DFT results

formula; theory; remark; linear electro-optic coefficient r13 [pm/V]; linear electro-optic coefficient r51 [pm/V]; linear electro-optic coefficient r33 [pm/V]
wurtzite BP; r2SCAN meta-GGA; signs depend on the cell's orientation; -0.20; -0.17; 0.03